Formula; Space group; System; Method; Remark; Result
Si(100)-(2×1), with one H on each dimer atom; -; reaction Si-H* + hexyne → Si-(hexyne·H)* (hexyne = 3-hexyne), 1.18 nm² cell; HSE06-D3(BJ)//r²SCAN+rVV10; "r2SCAN+rVV10 missed its lab check on barriers; a higher saddle may lie on the way; an unconfirmed saddle"; "surface reaction barrier starting from the adsorbed state 1.34 eV; transition-state energy relative to the separated reactants 0.87 eV"
a-In–Ga–Zn–O with cation ratio In:Ga:Zn = 1:1:4; -; "O atom (bonded to 1 Ga and 3 Zn; 3.04 Å from the defect) at an O vacancy (charge 0; the missing O was bonded to 1 Ga and 2 Zn; nearest metals Ga at 1.5 Å, Zn at 1.7 Å, Zn at 1.7 Å, Zn at 3.4 Å and Zn at 3.4 Å)"; HSE06 on r²SCAN geometries; "such values missed their lab check; a learned potential made the glass"; C_Q(¹⁷O) 2.76 MHz
SiMe3(NMe2) adsorbed on fluorinated monoclinic HfO2(-111), with 18.3 F per nm²; -; coverage 0.76 per nm², intact; r²SCAN+rVV10; "the surface is metastable, as it has a lower form; a bond of the surface opens"; "Bader charge on the adsorbate (net, positive for electron loss) 0.22 e; adsorption-induced vacuum level shift -2.15 eV"
Ru(0001) surface with a 1/4 ML p(2×2) oxygen adlayer in hcp hollow sites; -; "N atom (in N2; bonded to N) of reacted N2O (split into N2 (on Ru) and O (on Ru)), 0.99 nm⁻² coverage"; r²SCAN ΔSCF on r²SCAN+rVV10 geometries; "not checked against measurements; other products may be lower"; "N 1s binding energy plus the adsorbate-free surface's work function, minus the same level's binding energy for N bonded to N in gas-phase N₂O -4.45 eV; N 1s XPS shift, initial-state part (ref. N bonded to N in N₂O gas, Φ of adsorbate-free surface added) 0.46 eV; final-state part of ΔBE(N 1s) vs. N bonded to N in N₂O(g) (work function Φ of the adsorbate-free surface added) -4.91 eV"
the gas-phase dissociative electron attachment e⁻ + Si(NH2)(OMe)2 → Si(NH2)(OMe)⁻ + OCH3; -; -; B2GP-PLYP-D3(BJ)//ωB97X-D3(BJ); not checked against measurements; thermochemical threshold at 0 K 3.38 eV
hexagonal GaN; -; Li on the Ga site, charge 0, spin 1, about Cs symmetry, nucleus: Ga with 4 N at 1.94 to 1.95 Å, 3.54 Å from the atom with the most spin; r²SCAN on HSE06 geometries; -; "e²qQ/h for ⁶⁹Ga -1.38 MHz; site spin magnetisation (Voronoi-cell integration) -0.002 electrons"
OH adsorbed on the Al-terminated Al₃Ti(110) surface; -; -; rev-vdW-DF2; this method missed its lab check; ΔE_form (ref. H₂O(g) and H₂(g)) -1.28 eV
α-cristobalite SiO₂(101) with a single-silanol density of 4.9 nm⁻²; -; "band of the symmetric C-H stretch of CH3 bonded to C (mixed with the symmetric C-H stretch of CH2 bonded to two C; one mode per cell) at the reacting site after the step O-H* + Si(nPr)Cl3 → O-Si(nPr)Cl2* + HCl, 1.6 nm² supercell"; GGA-PBEsol; "such values missed their lab check in r2SCAN+rVV10; the product may have lower forms"; harmonic normal-mode frequency 2947 cm⁻¹
N₂H₄(ads) on clean Mo(110); -; associative (non-dissociative) adsorption at 0.89 nm⁻²; r²SCAN+rVV10; -; "adsorption-induced deformation energy of the surface 0.14 eV; energy cost of distorting the adsorbate from its free geometry to its adsorbed geometry 0.27 eV; interaction energy between the deformed adsorbate and the deformed surface -2.30 eV; Ec^nl contribution to E_ads -0.30 eV; change in zero-point energy upon adsorption 0.07 eV; maximum adsorbate vibrational wavenumber (harmonic approximation) 3465 cm⁻¹"
cubic Ge; No. 227; Sn substituting for Ge at the 90° Shockley partial, Burgers vector 1/6⟨112⟩, line along ⟨110⟩, glide plane (111), core structure: glide set, with the double-period reconstruction, one defect per 16.1 Å of line; HSE06 on r²SCAN geometries; "not checked against measurements; an electronic state is unsure"; "most stable charge state at the dislocation core with the Fermi level at mid-gap 0.00 e; stable q (bulk site, EF − EV = Eg/2) 0.00 e"
alpha-Ga₂O₃; No. 167; Mo at an interstitial site, atoms exchanged with reservoirs of the pure elements; rev-vdW-DF2 with HSE06 band edges; "a lower state may be missing; an unsure finite-size correction; the guest may have taken a host atom's site; not checked against measurements"; "formation energy with the Fermi level at midgap 1.63 eV; stable charge state q at midgap EF 4 e"
the reaction SiH2F* → SiH2* + F* on Si-terminated NiSi2(111); -; -; harmonic transition-state theory on r²SCAN+rVV10//rev-vdW-DF2; the same calculation in rev-vdW-DF2 missed its lab check on barriers; "log10(k1/s⁻¹), forward step, T = 200 °C 2.8; log10(k1/s⁻¹), forward step, T = 300 °C 4.4; log10(k1/s⁻¹), forward step, T = 400 °C 5.6; common logarithm of the rate constant of the back reaction in s⁻¹ per site, at 300 °C and unit coverages 3.3"